At the PBEsol level, Ag₅CuSn₂ [Pmm2, no. 25] (biaxially strained by -1.5% in the (001) plane) shows an atomic volume of 17 Å3/atom.
According to PBE, TaTiSi₄ [F222, no. 22] (at a pressure of 2.5 GPa) has a calculated E_gap of 0.0 eV.
According to optB88-vdW, ordered ZnS₀.₆Se₀.₄ [R3m, no. 160] has a calculated lowest direct band-gap energy E_dir of 1.447 eV.
According to PBE, Cs2PtC2 [P-3m1] (remark: doubtful) has a mean electronic dielectric constant ε_∞ of 7.259 and a directionally averaged long-wavelength refractive index of 2.694.
At the PET-MAD-S 1.6 (machine-learned potential) level, ordered KCl₀.₈I₀.₂ [P4/mmm, no. 123] shows an atomic volume of 33 Å3/atom.
According to rev-vdW-DF2, ordered ReS₁.₅Se₀.₅ [Cm, no. 8] (remark: doubtful: it includes the strain energy of another functional's geometry) has a formation energy of -0.4 eV per atom.
At the PET-OMat-S (machine-learned potential) level, AgNiP [Pnma, no. 62] shows an atomic volume of 14 Å3/atom.
According to HSE06@PBE, K₂TeO₃ [P3̄, no. 147] has a calculated lowest direct band-gap energy E_dir of 4.988 eV.
According to vdW-DF-cx, Ta₂PdS₆ [C2/m, no. 12] has a density of states within about 0.2 eV of the Fermi energy of 0.144 states/eV per atom.
At the MACE-MPA-0+D3(BJ) (machine-learned potential) level, ordered Mg₀.₅Cd₀.₅Se [P3m1, no. 156] shows an atomic volume of 28 Å3/atom.
According to PBE+D3, LiSbS₂ [R3̄m, no. 166] (same cell size and shape as LiSbSe₂) (remark: without LO-TO splitting) has a highest phonon wavenumber at q = 0 (without LO–TO splitting) of 258 cm^-1.
At the PBE level, ordered Na₀.₅Li₀.₅Ta₀.₅Nb₀.₅O₃ [C2, no. 5] (under uniaxial strain of -0.5% in the [001] direction) shows a lattice constant a of 5.178 Å, a lattice constant b of 9.749 Å, a lattice parameter c of 5.346 Å, a mass per unit volume of 4.985 g/cm³, an average nearest-neighbor distance of 2.003 Å and a min. Ta–1NN distance of 1.962 Å.
According to LDA, SnMgO₂ [P4mm, no. 99] has a formation energy of -1.8 eV per atom.
At the r2SCAN level, VSnHfSe₆ [P3m1, no. 156] (remark: doubtful: it includes the strain energy of another functional's geometry) shows a formation energy of -0.9 eV per atom.
According to HSE06@PBE, Na3OI [Pm-3m] has a calculated lowest direct band-gap energy E_dir of 3.479 eV.
At the PBEsol level, InGaAlAs₃ [Imm2, no. 44] shows a mass per unit volume of 4.928 g/cm³, an average nearest-neighbor distance of 2.491 Å, a lattice constant a of 4.103 Å, a lattice constant b of 4.110 Å, a lattice parameter c of 17.43 Å and a mean distance d_avg of the 4 nearest atoms from the As site of 2.517 Å.
At the r2SCAN level, Ta₂O₅ [Pbam, no. 55] shows a formation energy of -3.0 eV per atom. As measured, Ta2O5 (phase not stated) has a formation enthalpy of -2090.9 kJ/mol (298 K).
According to GW (G0W0@LDA), cubic HfO₂ [Fm3̄m, no. 225] has a calculated lowest direct band-gap energy E_dir of 5.550 eV. Experiment gives HfO2 (phase not stated) a smallest direct gap of 5.9 eV.
According to LDA, ordered Cd₀.₅Zn₀.₅O [Pmc2₁, no. 26] (under uniaxial strain of +3% in the [001] direction, other dimensions fixed) has a ΔE vs. the undeformed cell of 6.736 meV atom⁻¹ and a tension-positive uniaxial stress of 5.355 GPa.
At the PBE level, Sn3PO4F3 [R3] (+0.5% biaxial strain in the (0001) plane) shows an electron band mass of 0.87 mₑ.
At the rigid-ion Morse (force field) level, ordered Ba₀.₅Ca₀.₅TiO₃ [Fm3̄m, no. 225] shows a softest optical mode frequency at q = 0 (negative if unstable) of 45.29 cm^-1.
At the PBEsol+D3(BJ)-ATM level, Mg₂TlZn [F4̄3m, no. 216] (same cell size and shape as Mg₂TlAl) shows a density of states within about 0.2 eV of the Fermi energy of 0.437 states/eV per atom and an average Fermi velocity of 12.27 10⁵ m/s.
According to MACE-MPA-0 (machine-learned potential), HfTiN [Cmmm, no. 65] (remark: without LO-TO splitting) has a highest phonon wavenumber at q = 0 (without LO–TO splitting) of 568 cm^-1.
At the PET-OMat-S (machine-learned potential) level, epsilon-CoSi (biaxially strained by +0.5% in the (001) plane) shows a softest optical mode frequency at q = 0 (negative if unstable) of 176.2 cm^-1.
According to PBEsol, LiRuN [P6₃mc, no. 186] (biaxially strained by +0.8% in the (0001) plane) has a lattice constant a of 3.187 Å, a lattice parameter c of 8.508 Å, a mass per unit volume of 5.414 g/cm³, an average nearest-neighbor distance of 2.065 Å, a min. Li–1NN distance of 2.411 Å and a longest Li–X distance (X = first-shell neighbor) of 2.411 Å.
According to LDA, ordered InP₀.₅As₀.₅ [P4̄m2, no. 115] has a softest optical mode frequency at q = 0 (negative if unstable) of 56.47 cm^-1.
At the PBEsol level, Pd [Fd3̄m, no. 227] shows a calculated E_gap of 0.0 eV. As measured, Pd (phase not stated) has a band gap of 0 eV (a metal, no gap).
According to PBE, Pb₅Sn₂S₅Se₂ [R3m, no. 160] (biaxially strained by +1.5% in the (101̄0) plane) has a lattice parameter c of 74.13 Å, a mass per unit volume of 6.797 g/cm³, an average nearest-neighbor distance of 2.989 Å, a min. S–1NN distance of 2.902 Å, a longest S–X distance (X = first-shell neighbor) of 3.044 Å and a perpendicular strain ε_⊥ along the (101̄0) normal of -1.268 %.
At the Stillinger-Weber (force field) level, ordered Hg₀.₅Cd₀.₅Se₀.₂₅S₀.₂₅Te₀.₅ [Pmm2, no. 25] shows an atomic volume of 30 Å3/atom.
At the PBE+D3(BJ) level, 1T-HfS₂ (under uniaxial strain of +2% in the [11̄00] direction, other dimensions fixed) shows a calculated E_gap of 0.9 eV. In experiments on unstrained HfS2 (P-3m1), the band gap is 1.9 eV.
At the PBE level, Ba₄MgZr₅O₁₅ [Cmmm, no. 65] (remark: doubtful) shows a hole effective mass (harmonic mean over directions) of 2.057 mₑ.
According to LDA, AuAg7InSn [Pm] (+1.6% uniaxial strain along [001]) has a calculated E_gap of 0.0 eV.